Task: estimate the HSE06 result for a vacancy–boron defect pair (Vac_Si–B_Ge) in zincblende GeSi (an ordered alloy, net spin 1 μB at charge 0 and 2 μB at charge -1) (remark: the spin is unsure; such energies were too low in their lab check).
Answer: vertical emission energy if radiative (electron capture at charge 0) 0.51 eV, vertical photoionization energy (electron release from charge -1) 0.79 eV, vertical emission energy if radiative (hole capture at charge -1) 0.30 eV and vertical photoionization energy (hole release from charge 0) 0.59 eV

Task: estimate the r2SCAN+rVV10//rev-vdW-DF2 result for the CHOH adsorbate on Ni(111) (remark: the same calculation in rev-vdW-DF2 missed its lab check).
Answer: formation energy (against CH4(g), H2O(g) and H2(g)) 1.60 eV